First-principles data

SrLa₂ (10-10) (P-3m1, #164), film 13.1 angstroms in thickness; GGA-PBEsol; density of states within about 0.2 eV of the Fermi level: 1.765 states/eV per atom
VP₄ (vanadium tetraphosphide) (C2/c, #15), (001) surface, film 5.4 angstroms in thickness; r²SCAN; density of states within about 0.2 eV of the Fermi level: 0.391 states/eV per atom
Y₄ScS₄ (100) (I4/m, #87), film 8.4 angstroms in thickness; r2SCAN+SOC; density of states within about 0.2 eV of the Fermi level: 0.555 states/eV per atom
SrIrZn2 (R-3m); GGA-PBEsol; density of states within about 0.2 eV of the Fermi level: 0.564 states/eV per atom; mean Fermi velocity: 4.304 10⁵ m/s
VCo₃Ga₂ (110) (P4/mmm, #123), film 7.6 angstroms in thickness; rev-vdW-DF2; density of states within about 0.2 eV of the Fermi level: 1.013 states/eV per atom
MgW4Ir5 (P4/mmm), (110) surface, 7.9 Å film; HISS; density of states within about 0.2 eV of the Fermi level: 0.577 states/eV per atom
In₄AlN₂As₃ (R3m, #160); r2SCAN+rVV10; density of states within about 0.2 eV of the Fermi level: 0.115 states/eV per atom
MgTi2Ga2 (P4/mbm); r²SCAN; density of states within about 0.2 eV of the Fermi level: 0.573 states/eV per atom
Sc₄InGeC₂ (11-20) (P-6m2, #187), film 8.2 angstroms in thickness; DFT-LDA (remark: doubtful); density of states within about 0.2 eV of the Fermi level: 0.455 states/eV per atom
Zr₂TaSe₆ (R-3, #148), ultrathin sheet, 2 monolayers; r2SCAN+rVV10+SOC (remark: doubtful: the average over energy may be far from the value at the Fermi level itself, and can even change the other way); density of states within about 0.2 eV of the Fermi level: 0.411 states/eV per atom
MoRh₂Al (110) (P4/mmm, #123), film 4.0 angstroms in thickness; v2-sregTM; density of states within about 0.2 eV of the Fermi level: 1.104 states/eV per atom
CoTeBr (Pmmn, #59), ultrathin sheet, 1L; rVV10; density of states within about 0.2 eV of the Fermi level: 0.413 states/eV per atom; spin polarisation near the Fermi level: -3.51 %; largest spin moment on one atom: 0.167 μB
Co2Ag2Cu (C2/m); optPBE-vdW; density of states within about 0.2 eV of the Fermi level: 1.132 states/eV per atom; spin polarisation near the Fermi level: -72.83 %; largest spin moment on one atom: 1.611 μB
Ru₃CoAl₄ (I4/mmm, #139); mBEEF; density of states within about 0.2 eV of the Fermi level: 0.571 states/eV per atom
PdTeSe (010) (P2₁/m, #11), film 9.8 angstroms in thickness; r²SCAN; density of states within about 0.2 eV of the Fermi level: 0.335 states/eV per atom
BaSr₃Zn₂ (110) (P4mm, #99), film 11.1 angstroms in thickness; r²SCAN (remark: doubtful); density of states within about 0.2 eV of the Fermi level: 1.043 states/eV per atom
tetragonal Heusler FeRh₂Sn; HSE; density of states within about 0.2 eV of the Fermi level: 0.212 states/eV per atom; spin polarisation near the Fermi level: -4.70 %; largest spin moment on one atom: 3.617 μB
Co₃Si, (100) surface slab, t ≈ 8 Å, outermost Co atoms replaced with Ni; GGA-PBEsol; density of states within about 0.2 eV of the Fermi level: 1.200 states/eV per atom; spin polarisation near the Fermi level: -49.43 %; largest spin moment on one atom: 1.138 μB
Sc₅In₂Al (100) (I4/mmm, #139), film 8.9 angstroms in thickness; r2SCAN+D3(BJ)-ATM; density of states within about 0.2 eV of the Fermi level: 1.292 states/eV per atom
MnNi₂Zn (100) (I4/mmm, #139), film 5.6 angstroms in thickness; WC; density of states within about 0.2 eV of the Fermi level: 0.560 states/eV per atom; spin polarisation near the Fermi level: -21.05 %; largest spin moment on one atom: 4.064 μB
B2 neptunium arsenide (110), film 9.7 angstroms in thickness; r²SCAN; density of states within about 0.2 eV of the Fermi level: 0.959 states/eV per atom; spin polarisation near the Fermi level: 82.33 %; largest spin moment on one atom: 3.999 μB
Hf2TiSe4Te2 (C2/m), sheet, 2 layers; r2SCAN+D3(BJ); density of states within about 0.2 eV of the Fermi level: 0.229 states/eV per atom
La5Sn2Ge (Pbam), (010) surface, 19.0 Å film; r²SCAN; density of states within about 0.2 eV of the Fermi level: 0.974 states/eV per atom
TiNb₂Ga₂ (101) (P4/mbm, #127), film 12.4 angstroms in thickness; HSE; density of states within about 0.2 eV of the Fermi level: 0.465 states/eV per atom